First-principles data

* strontium neodymium copper sulfide SrNdCuS3 (Pnma): r²SCAN stiffness matrix element C44 37.5 GPa, stiffness matrix element C55 26.9 GPa, stiffness matrix element C66 34.1 GPa
* SrPdGeO5 (C2/c): r²SCAN 2p orbital population per O atom (occupied states) 5.0, VBM-referenced center of mass of the occupied O 2p partial DOS -3.62 eV